DFT results

[DFT (r2SCAN)] α-iron disilicide(101), d_slab = 11.9 Å: average DOS within approximately ±0.2 eV of the Fermi level = 0.260 states/eV per atom
[DFT (PBEsol)] tetragonal AlCuPd₂(100) in No. 139, d_slab = 6.0 Å (remark: doubtful): average DOS within approximately ±0.2 eV of the Fermi level = 0.294 states/eV per atom
[HSE12s+SOC] monoclinic Au₃GaSn(010) in No. 11, d_slab = 4.2 Å: average DOS within approximately ±0.2 eV of the Fermi level = 0.353 states/eV per atom
[DFT (LDA)] hexagonal AlC₂STi₄(112̄0) in No. 187, d_slab = 4.7 Å: average DOS within approximately ±0.2 eV of the Fermi level = 0.736 states/eV per atom
[hybrid DFT (HSE06)] L12 GeNi₃(311), d_slab = 5.3 Å: average DOS within approximately ±0.2 eV of the Fermi level = 0.382 states/eV per atom
[hybrid DFT (HSE06)] Y3NiIn5, (10-10) film, about 13 Å thick (on the ordered crystal's own axes), with Tl for the outermost In: average DOS within approximately ±0.2 eV of the Fermi level = 0.379 states/eV per atom
[hybrid DFT (HSE06)] FeRuTi₆, (100)-oriented film, t_film ≈ 11 Å, surface ∥ parent {110}_tet, Mn replacing the outermost Fe: average DOS within approximately ±0.2 eV of the Fermi level = 0.809 states/eV per atom
[hybrid DFT (HSE06)] cubic AsRhSr(001) in No. 198, d_slab = 13.0 Å: average DOS within approximately ±0.2 eV of the Fermi level = 0.367 states/eV per atom
[hybrid DFT (HSE06)] Ir2RhAl8 in Immm, (001) surface, 17.1 Å film: average DOS within approximately ±0.2 eV of the Fermi level = 0.240 states/eV per atom
[hybrid DFT (HSE06)] AlZn₄, (101̄1)-oriented film, slab thickness ca. 10 Å, Miller indices {733} in the underlying cubic lattice, Li substitution at the outermost Zn positions (remark: doubtful): average DOS within approximately ±0.2 eV of the Fermi level = 0.319 states/eV per atom
[hybrid DFT (HSE06)] tetragonal MgS₃Y₂ in No. 139: average DOS within approximately ±0.2 eV of the Fermi level = 0.230 states/eV per atom
[DFT (PBEsol)] RbO2F2 in C2/m: average DOS within approximately ±0.2 eV of the Fermi level = 0.859 states/eV per atom
[DFT (r2SCAN)] Hf₂IrO₈Ti, (010)-oriented film, t_film ≈ 10 Å, surface ∥ parent {110}_tet, S replacing the outermost O: average DOS within approximately ±0.2 eV of the Fermi level = 0.224 states/eV per atom, spin polarisation in the vicinity of the Fermi level = -96.44 %, maximum site-projected spin moment = 0.529 μB
[DFT (r2SCAN)] tetragonal Ag₂CaZn₂(100) in No. 139, d_slab = 6.3 Å: average DOS within approximately ±0.2 eV of the Fermi level = 0.368 states/eV per atom
[DFT (r2SCAN)] monoclinic vanadyl molybdate in No. 8: average DOS within approximately ±0.2 eV of the Fermi level = 0.172 states/eV per atom
[r²SCAN+SOC] tetragonal IrLaPRhSn(100) in No. 129, d_slab = 6.2 Å: average DOS within approximately ±0.2 eV of the Fermi level = 0.581 states/eV per atom
[BEEF-vdW] Sc2RuNi in P4/mmm, (110) surface, 9.0 Å film: average DOS within approximately ±0.2 eV of the Fermi level = 0.786 states/eV per atom
[DFT (r2SCAN)] tetragonal RuSb₂Y(100) in No. 129, d_slab = 13.0 Å: average DOS within approximately ±0.2 eV of the Fermi level = 0.445 states/eV per atom
[HISS] rhombohedral GaLa₄Zn₃(112̄0) in No. 166, d_slab = 13.1 Å: average DOS within approximately ±0.2 eV of the Fermi level = 0.708 states/eV per atom
[DFT (r2SCAN)] orthorhombic Fe₃Ni₂ in No. 53: average DOS within approximately ±0.2 eV of the Fermi level = 0.648 states/eV per atom, spin polarisation in the vicinity of the Fermi level = -58.18 %, maximum site-projected spin moment = 2.934 μB [experiment: Fe0.6Ni0.4 (alloy, Fm-3m): ordered moment = 2.44 μB (polycrystal, for Fe, 298 K, disordered, neutron scattering)]
[BEEF-vdW] rhombohedral MgPd₂Sr in No. 166: average DOS within approximately ±0.2 eV of the Fermi level = 0.407 states/eV per atom, average band velocity magnitude at EF = 6.127 10⁵ m/s
[DFT (r2SCAN)] NiAgCu2Al6 in P3m1, (11-20) surface, 6.2 Å film (remark: doubtful): average DOS within approximately ±0.2 eV of the Fermi level = 0.352 states/eV per atom
[HSE12s] tetragonal Ag₅Pd₄(001) in No. 139, d_slab = 7.9 Å (remark: doubtful): average DOS within approximately ±0.2 eV of the Fermi level = 0.263 states/eV per atom
[DFT (PBEsol)] Sr2NiO3Cl, (100) film, about 8 Å thick, with Co for the outermost Ni: average DOS within approximately ±0.2 eV of the Fermi level = 0.381 states/eV per atom, spin polarisation in the vicinity of the Fermi level = -38.29 %, maximum site-projected spin moment = 2.569 μB